Simulation summary

When ordered Zn0.75Cd0.25S0.5Se0.5 [Cm, No. 8] is calculated with r²SCAN, the ΔEf is -0.87 eV per atom.
We ran GGA-PBEsol on potassium tantalum oxide (KTaO2) [P63/mmc, No. 194] and found that its ΔEf is -2.17 eV per atom.